Computed values

Crystal & Symmetry & Method & Remark & Result \\
\hline
MoCo2B4 & Immm & r2SCAN & not checked against measurements & specific Sharvin conductance, (001) plane 0.393 ×10¹⁵ S/m²; specific Sharvin conductance, (100) plane 0.512 ×10¹⁵ S/m²; specific Sharvin conductance, (010) plane 0.598 ×10¹⁵ S/m²; specific Sharvin conductance, (110) plane 0.576 ×10¹⁵ S/m²; specific Sharvin conductance, (101) plane 0.509 ×10¹⁵ S/m²; specific Sharvin conductance, (011) plane 0.588 ×10¹⁵ S/m² \\
intermetallic LiRh3 & Imm2 & TASK & not checked against measurements & specific Sharvin conductance, (111) plane 1.32 ×10¹⁵ S/m²; ⟨G/A⟩ in the ballistic limit, averaged over all plane normals 1.16 ×10¹⁵ S/m² \\